DFT results

crystal & space group & system & theory & remark & result \\
\hline
RuO on C-precovered Ru(0001) (3.9 C/nm²) & - & supercell area of 1.02 nm² & optB88-vdW//rev-vdW-DF2 & the same calculation in rev-vdW-DF2 missed its lab check on clean surfaces; the search may have missed a lower arrangement of the layer & formation energy (against Ru(s), H2O(g) and H2(g)) 1.09 eV; change in adsorption energy from the clean surface (positive if weaker) 0.00 eV \\
electron-impact fragmentation of SiClI gas into the cation SiCl⁺ and the atomic anion I⁻ & - & - & CCSD(T)//ωB97X-D3(BJ) & not checked against measurements & thermochemical threshold energy at 0 K 7.23 eV \\
alpha-quartz SiO2 & P3221 & Ge on Si's site next to S on O's site, charge 0 & DFT-r2SCAN & - & Bader charge of O (mean over 2 atoms 2.3 Å from the defect's centre) -1.46 e; Bader charge of O (one atom 2.4 Å from the defect's centre) -1.45 e; Bader charge of Si (one atom 2.6 Å from the defect's centre) 3.15 e; Bader charge of O (one atom 3.1 Å from the defect's centre) -1.63 e; Bader charge of Si (one atom 3.2 Å from the defect's centre) 3.25 e; Bader charge of O (one atom 3.2 Å from the defect's centre) -1.63 e \\
ethylenediamine-assisted reaction Si(OH)3-OSiH3 + H2O (aq, Si-O cleavage, SiO2 cluster model) & - & with 3 extra explicit water molecules and 1 M etchant, via an associative route & B3LYP-D4/C-PCM & this method missed its lab check & Gibbs energy rise at 25 °C (between the two points that set ωB97M-V's barrier) 48.7 kJ/mol \\
gaseous ZnHI & - & name: hydridoiodozinc & ωB97X-D3(BJ) & - & Hirshfeld charge on the Zn atom 0.39 e; Hirshfeld charge on the H atom -0.14 e; Hirshfeld charge on the I atom -0.25 e \\
elemental silicon & Fd-3m & shear displacement of 1/2[1-10] across the (110) slip plane & DFT-r2SCAN & - & slip vector length 3.850 Å \\
a-Ta2O5 with a surface OH coverage of 4.7 per nm² & - & reaction C4H12NOSi* + H2O → C4H13NOSi + OH* at a full inhibitor layer of bis(dimethylamino)dimethylsilane (bound by SiMe2(NMe2)2 + H* → SiC4H12N* + C2H7N; 3.1 per nm²), 1.27 nm² surface unit cell, gas-phase pressure of 10 Pa & transition-state theory on optB88-vdW//r²SCAN+rVV10 & r2SCAN+rVV10 missed its lab check on layers' densities and losses; a lower path may exist; one patch of a glass that a learned potential made; the products lie above the transition state; the slab has a lower form & Arrhenius activation energy of the reaction from the adsorbed state (250 °C) 0.64 eV; log10 of the rate constant of the reaction from the adsorbed state in s⁻¹ (250 °C) 6.6; log10 of the reaction probability per collision (250 °C) -9.3 \\
zinc-blende SiGe & - & H_i, an ordered alloy, charge 0, spin 1/2, about C3v symmetry, nucleus: Ge with 4 Si at 2.41 to 2.75 Å, with the most spin & DFT-HSE06 & this charge is never the stable one; probably depends on the cell's size; sensitive to the k-mesh; the isotropic part lacks core polarization & principal ⁷³Ge hyperfine value (smallest in size) -54.9 MHz; principal ⁷³Ge hyperfine value (middle in size) -54.9 MHz; principal ⁷³Ge hyperfine value (largest in size) -90.4 MHz \\